Computed values

According to DFT-PBEsol, trigonal Al$_{2}$BN$_{3}$ (No. 156) (P = 8 GPa) (remark: doubtful) has an electron band mass of 0.56 m₀.

At the DFT-PBEsol level, monoclinic SnMgGe$_{2}$N$_{4}$ (No. 8) shows an electron band mass of 0.58 m₀.

According to DFT (LDA), orthorhombic Pb$_{2}$ZrTiO$_{6}$ (No. 25) (remark: doubtful) has an electron band mass of 1.12 m₀.

At the r2SCAN+rVV10 level, Li2PbNb2O7 (I4/mmm) shows an electron band mass of 0.47 m₀.

According to DFT-PBEsol, monoclinic BaLa$_{2}$ZrO$_{6}$ (No. 14) (-1% strain applied along the [010] axis) has an electron band mass of 0.65 m₀.

At the rev-vdW-DF2 level, tetragonal Ba$_{2}$ZrTiO$_{6}$ (No. 123) (remark: doubtful) shows an electron band mass of 0.69 m₀.

At the DFT-PBE level, orthorhombic CaHgF$_{4}$ (No. 65) shows an electron band mass of 0.61 m₀.

At the mBJ level, perovskite MgGeO$_{3}$ (No. 62) (-1.5% strain applied along the [001] axis) shows an electron band mass of 0.46 m₀.

Measurements on unstrained SiC (4H, P63mc) find an electron mass of 0.36 m_e (300 K). According to WC, 4H-SiC (+2% (11$\bar{2}$0) biaxial strain) has an electron band mass of 0.35 m₀.

At the DFT-PBEsol level, Au2BiInO4 (P-3m1) (remark: doubtful: the gap is so narrow that the bands may be inverted) shows an electron band mass of 0.43 m₀.

At the DFT-r2SCAN level, RbKH4N2 (Pm) (+1.5% uniaxial strain along [100]) shows an electron band mass of 0.44 m₀.

According to PBE+rVV10L, cubic double perovskite Pb$_{2}$ScNbO$_{6}$ has an electron band mass of 0.27 m₀.

At the DFT-PBE level, monoclinic AgAlSSe (No. 9) (+1.5% (010) biaxial strain) shows an electron band mass of 0.17 m₀.

At the DFT-PBE level, trigonal InGaAl2N4 (indium gallium aluminum nitride) (#156) shows an electron band mass of 0.22 m₀.

At the AM05 level, HfSiC2 (R3m) (remark: doubtful) shows an electron band mass of 0.46 m₀.

At the PBE+D3 level, CaMg2Bi2 (P-3m1) shows an electron band mass of 0.04 m₀.

According to DFT-PBEsol, cubic LaScAl$_{2}$O$_{6}$ (No. 225) has an electron band mass of 0.70 m₀.

At the DFT-PBEsol level, Tl2InGaSe4 (I-42m) (remark: doubtful: the gap is so narrow that the bands may be inverted) shows an electron band mass of 0.37 m₀.

At the rev-vdW-DF2 level, SbOCl3 (P42/mnm) (at 1.5 GPa) shows an electron band mass of 1.27 m₀.

At the DFT-r2SCAN level, trigonal Al$_{2}$PSb (No. 156) shows an electron band mass of 0.18 m₀.

At the MS2 level, orthorhombic Ga$_{3}$AlAs$_{4}$ (No. 25) (-1% (100) biaxial strain) (remark: doubtful) shows an electron band mass of 0.16 m₀.

At the DFT-r2SCAN level, Mg4TeSe3 (P-43m) shows an electron band mass of 0.26 m₀.

According to DFT-PBEsol, trigonal PbSi$_{3}$C$_{4}$ (No. 156) has an electron band mass of 0.34 m₀.

According to DFT-PBEsol, trigonal Ge$_{3}$N$_{4}$ (No. 159) (+3.6% axial strain along [0001] at fixed cross-section) has an electron band mass of 0.23 m₀.